Simulation summary

SnAs in No. 160, in the BiAs lattice
functional: GGA-PBE
calculated electronic band gap: 0.00 eV

Fe2Pt3Ni3 in P4mm
functional: PET-OMat-S (machine-learned potential)
bulk modulus K: 138 GPa

YScGa<sub>4</sub>N<sub>6</sub> in No. 8
functional: r²SCAN
CBM effective mass: 0.48 m_0

Nb<sub>3</sub>MoCo<sub>8</sub> in No. 115, at 3 gigapascals
functional: GGA-PBE
volume strain ε<sub>V</sub>: -1.321 %

TaNb<sub>5</sub>Sb<sub>6</sub> in No. 8
functional: r²SCAN
mass density: 8.959 g/cm3
⟨d<sub>NN</sub>⟩: 2.794 Å
a-axis lattice constant: 12.81 Å
length of lattice vector b: 3.718 Å
c lattice constant: 11.20 Å
angle between the a and c axes of the conventional cell: 106.9 °

MnFePt<sub>2</sub>Ni<sub>4</sub> in No. 25
functional: PET-OMat-S (machine-learned potential)
formation energy per atom: -0.20 eV/atom

Sr<sub>2</sub>ZrO<sub>4</sub> in No. 55, (010) biaxial strain, ε<sub>∥</sub> = +1%, ε<sub>⊥</sub> = 0
functional: MACE-MPA-0+D3(BJ) (machine-learned potential)
elastic strain energy: 2.572 meV/atom
average in-plane stress (tensile positive): 2.656 GPa

CuInBi in I4mm
functional: rev-vdW-DF2
remark: doubtful
average Fermi velocity: 8.516 10⁵ m/s